Simulation summary

At the r2SCAN level, Ca2LiNSe [P4/mmm, #123] shows a formation energy of -1.42 eV atom⁻¹.
According to PET-OMat-S (machine-learned potential), Cu2Ti3 [I4/mmm, #139] has a formation energy of -0.09 eV atom⁻¹.
According to HSE06, CaPdCuZn [R3m] has a formation energy of -0.46 eV atom⁻¹.
At the PET-MAD-S 1.6 (machine-learned potential) level, RbKF2 [Fm-3m] shows a formation energy of -2.86 eV atom⁻¹.